Computed values

Rb$_{2}$U$_{3}$TcO$_{12}$ in R-3m by r2SCAN => mean Bader effective charge Q$_{B}$ of Rb 0.93 e, mean Bader effective charge Q$_{B}$ of U 3.02 e, mean Bader effective charge Q$_{B}$ of Tc 2.26 e, mean Bader effective charge Q$_{B}$ of O -1.10 e
C$_{2}$H$_{4}$N$_{4}$O$_{2}$S$_{2}$ in P2$_{1}$/c by r2SCAN+rVV10 => mean Bader effective charge Q$_{B}$ of C 0.70 e, mean Bader effective charge Q$_{B}$ of H 0.50 e, mean Bader effective charge Q$_{B}$ of O -1.39 e, mean Bader effective charge Q$_{B}$ of N -1.08 e, mean Bader effective charge Q$_{B}$ of S 1.85 e
C12H9BrN2 in P-1 by r2SCAN+rVV10 => mean Bader effective charge Q$_{B}$ of C 0.17 e, mean Bader effective charge Q$_{B}$ of H 0.15 e, mean Bader effective charge Q$_{B}$ of N -1.32 e, mean Bader effective charge Q$_{B}$ of Br -0.74 e
YCuAsO in P4/nmm by r2SCAN => mean Bader effective charge Q$_{B}$ of Y 2.13 e, mean Bader effective charge Q$_{B}$ of Cu 0.20 e, mean Bader effective charge Q$_{B}$ of As -0.91 e, mean Bader effective charge Q$_{B}$ of O -1.42 e